First-principles data

Calculations on XeNO3F (P21/c) with r²SCAN+rVV10 yield a mean Bader basin volume (Xe) of 30.9 Å³, a mean Bader basin volume (N) of 5.3 Å³, a mean Bader basin volume (O) of 14.4 Å³ and a mean Bader basin volume (F) of 15.0 Å³.
Calculations on CsTlThTe3 (P21/m) with r²SCAN+rVV10 yield an energy above hull of 30 meV/atom, a cohesive energy of 4.00 eV/atom, a density of 6.38 g/cm³ and a formation energy with spin-orbit coupling of -1.155 eV/atom.
With r²SCAN+rVV10, we obtain for CsSrPuBr6 (P-31c) a formation energy of -2.10 eV/atom.
With DFT-r2SCAN, we obtain for rhombohedral Ag₃BO₃ (silver orthoborate) (R32) a permittivity at 633 nm (ε1) of 4.7 and a permittivity at 633 nm (ε2) of 3.8.
Calculations on Mn3O2F4 (P-1) with r²SCAN+U shifted to the HSE06 gap yield a calculated onset above band gap of 0.03 eV, an onset of direct absorption at 10 per μm of 1.92 eV and an efficiency of an ideal solar cell 0.5 μm thick by direct absorption of 30.5 %.
Calculations on orthorhombic Sc₅GeBi₂ (Pnma) with DFT-r2SCAN yield a net spin moment (with spin-orbit coupling) of 1.75 μB per formula unit.
Calculations on ScBC (Immm) with DFT-r2SCAN yield a mean Bader charge (Sc) of 1.36 e, a mean Bader charge (B) of 0.36 e and a mean Bader charge (C) of -1.71 e.
With DFT-r2SCAN, we obtain for Ta4Co2C (Fd-3m) an elastic constant (C11) of 415 GPa, an elastic constant (C12) of 162 GPa and an elastic constant (C44) of 126 GPa.
Calculations on YCu4As2 (P42/mnm) with DFT-r2SCAN yield a volume of 15.3 Å³/atom.
With DFT-r2SCAN, we obtain for tetragonal Ta₄FeSi (P4/mcc) a shear modulus of 124 GPa, a Young's modulus of 314 GPa, a Poisson ratio of 0.26, a density of 14 g/cm³, a hydrostatic bulk modulus of 219 GPa and a universal anisotropy index of 0.02.
With r²SCAN+U, we obtain for NiIrTeO6 (P-31c) a states at the Fermi level of 0.31 per eV per atom.
With DFT-r2SCAN, we obtain for orthorhombic Ta₃NiB₇ (Cmcm) a plasma frequency of 3.92 eV, a rms Fermi velocity of 4.25 ×10⁵ m/s, a resistivity times mean free path of 14.3 ×10⁻¹⁶ Ω m², a lowest plasma frequency of 3.63 eV, a highest plasma frequency of 4.17 eV and a resistivity times mean free path along best axis of 12.6 ×10⁻¹⁶ Ω m².